Calculations on NbK3Te2S2 (Fmm2, no. 42) with r2SCAN+rVV10 shifted to the HSE06 gap yield a theoretical onset above band gap of 0.02 eV, an onset of direct absorption at 10 per μm of 2.69 eV, a direct absorption at 589 nm of 1.8 per μm and an efficiency of an ideal solar cell 0.5 μm thick by direct absorption of 20.9 %.

With r2SCAN+U shifted to the HSE06 gap, we obtain for MoSc3O7 (C2221, no. 20) a theoretical onset above band gap of 0.59 eV, an onset of direct absorption at 10 per μm of 3.53 eV, a direct absorption at 589 nm of 0.76 per μm and an efficiency of an ideal solar cell 0.5 μm thick by direct absorption of 12.2 %.

With r2SCAN+rVV10 shifted to the HSE06 gap, we obtain for PdKCsS2 (Imm2, no. 44) a theoretical onset above band gap of 0.72 eV, an onset of direct absorption at 10 per μm of 3.32 eV, a direct absorption at 589 nm of 0.00 per μm and an efficiency of an ideal solar cell 0.5 μm thick by direct absorption of 4.7 %.

Calculations on SnP2Se3S3 (R3, no. 146) with r2SCAN+rVV10 shifted to the HSE06 gap yield a theoretical onset above band gap of 0.17 eV, an onset of direct absorption at 10 per μm of 2.19 eV, a direct absorption at 589 nm of 8.3 per μm and an efficiency of an ideal solar cell 0.5 μm thick by direct absorption of 25.3 %.

Calculations on CuAlTeS (Cc) with r2SCAN shifted to the HSE06 gap yield a theoretical onset above band gap of 0.25 eV, an onset of direct absorption at 10 per μm of 3.30 eV, a direct absorption at 589 nm of 0.00 per μm and an efficiency of an ideal solar cell 0.5 μm thick by direct absorption of 9.0 %.

With r2SCAN+U shifted to the HSE06 gap, we obtain for MoV2HfO6 (R3, no. 146) a theoretical onset above band gap of 0.13 eV, an onset of direct absorption at 10 per μm of 2.07 eV, a direct absorption at 589 nm of 44 per μm and an efficiency of an ideal solar cell 0.5 μm thick by direct absorption of 14.4 %.

Calculations on Sc2TmTl3Se6 (C2/m, no. 12) with r2SCAN+rVV10 shifted to the HSE06 gap (remark: 4f levels left out) yield a theoretical onset above band gap of 1.15 eV, an onset of direct absorption at 10 per μm of 2.95 eV, a direct absorption at 589 nm of 0.28 per μm and an efficiency of an ideal solar cell 0.5 μm thick by direct absorption of 7.7 %.

With r2SCAN+U shifted to the HSE06 gap, we obtain for FeClO2 (P2/c, no. 13) a theoretical onset above band gap of 0.42 eV, an onset of direct absorption at 10 per μm of 2.56 eV, a direct absorption at 589 nm of 0.00 per μm and an efficiency of an ideal solar cell 0.5 μm thick by direct absorption of 13.6 %.

With r2SCAN+rVV10 shifted to the HSE06 gap, we obtain for RbInOSe (Pmc21) a theoretical onset above band gap of 0.28 eV, an onset of direct absorption at 10 per μm of 3.46 eV, a direct absorption at 589 nm of 0.00 per μm and an efficiency of an ideal solar cell 0.5 μm thick by direct absorption of 6.1 %.

With r2SCAN+rVV10 shifted to the HSE06 gap, we obtain for CuBaSbSe3 (P21/m, no. 11) a theoretical onset above band gap of 0.60 eV, an onset of direct absorption at 10 per μm of 2.54 eV, a direct absorption at 589 nm of 1.7 per μm and an efficiency of an ideal solar cell 0.5 μm thick by direct absorption of 19.8 %.

With r2SCAN+rVV10 shifted to the HSE06 gap, we obtain for ULiBr4 (C2/m, no. 12) a theoretical onset above band gap of 0.05 eV, an onset of direct absorption at 10 per μm of 5.84 eV, a direct absorption at 589 nm of 0.00 per μm and an efficiency of an ideal solar cell 0.5 μm thick by direct absorption of 16.9 %.

Calculations on Mn3OF5 (P-1, no. 2) with r2SCAN+U shifted to the HSE06 gap yield a theoretical onset above band gap of 0.17 eV, an onset of direct absorption at 10 per μm of 1.83 eV, a direct absorption at 589 nm of 26 per μm and an efficiency of an ideal solar cell 0.5 μm thick by direct absorption of 24.2 %.

Calculations on barium hydride nitride (R-3m, no. 166) with r2SCAN shifted to the HSE06 gap yield a theoretical onset above band gap of 0.27 eV, an onset of direct absorption at 10 per μm of 2.82 eV, a direct absorption at 589 nm of 0.00 per μm and an efficiency of an ideal solar cell 0.5 μm thick by direct absorption of 14.5 %.

Calculations on NpSc2Rb2Te6 (C2/m, no. 12) with r2SCAN+rVV10 shifted to the HSE06 gap yield a theoretical onset above band gap of 0.19 eV, an onset of direct absorption at 10 per μm of 1.72 eV, a direct absorption at 589 nm of 10 per μm and an efficiency of an ideal solar cell 0.5 μm thick by direct absorption of 26.1 %.

With r2SCAN+rVV10 shifted to the HSE06 gap, we obtain for Bi2GaRbCs2 (Ibam, no. 72) a theoretical onset above band gap of 0.23 eV, an onset of direct absorption at 10 per μm of 1.52 eV, a direct absorption at 589 nm of 22 per μm and an efficiency of an ideal solar cell 0.5 μm thick by direct absorption of 17.3 %.

Calculations on AgNaRbF6 (C2, no. 5) with r2SCAN shifted to the HSE06 gap yield a theoretical onset above band gap of 0.03 eV, an onset of direct absorption at 10 per μm of 3.93 eV, a direct absorption at 589 nm of 0.00 per μm and an efficiency of an ideal solar cell 0.5 μm thick by direct absorption of 3.8 %.